Simulation summary

crystal; system; theory; remark; log10 of the binding constant at 25 °C
the aqueous equilibrium [Ga(H2O)6]³⁺ + CH3S⁻ ⇌ [Ga(CH3S)(H2O)5]²⁺ + H2O; ligand, in any protonation state: methanethiolate; ωB97M-V/C-PCM//B3LYP-D4 with no outer waters; the same calculation in ωB97M-V/SMD missed its lab check; 24.7
complexation equilibrium [Ga(C2H3O2)(H2O)5]²⁺ + C2H3O2⁻ ⇌ [Ga(C2H3O2)2(H2O)4]⁺ + H2O in water; ligand, in any protonation state: acetate; PBE0-D3(BJ)/SMD//B3LYP-D4 with 12 explicit outer waters; "the same calculation in ωB97M-V/SMD missed its lab check; the method's mean absolute error on like measurements is 2.2 log units; a structure keeps a stray imaginary mode"; 2.8
displacement of one H2O from aqueous [Fe(H2O)6]³⁺ by S2O3²⁻ to form [Fe(S2O3)(H2O)5]⁺; ligand, in any protonation state: thiosulfate; r2SCAN-D4/SMD//B3LYP-D4 with no outer waters; "the same calculation in ωB97M-V/SMD missed its lab check; the method's mean absolute error on like measurements is 8.8 log units"; 24.6
complexation equilibrium [Ni(H2O)6]²⁺ + C7H5N2⁻ ⇌ [Ni(C7H5N2)(H2O)5]⁺ + H2O in water; ligand, in any protonation state: benzimidazole; ωB97M-V/C-PCM//B3LYP-D4 with no outer waters; the same calculation in ωB97M-V/SMD missed its lab check; 11.8